DFT results

tetragonal CuPtY2 (space group P4/mmm) was studied in DFT-HSE06, where its V/N equals 21.1 Å3/atom.
Within DFT-PBEsol, rhombohedral AlFe2La (space group R-3m) is found to have an elastic constant C12 of 76.54 GPa, an elastic constant C13 of 52.31 GPa, an elastic constant C33 of 109.3 GPa, an elastic constant C44 of 25.00 GPa, a largest atomic spin magnetic moment of 1.737 μB and an isotropic Poisson ratio (VRH) of 0.317.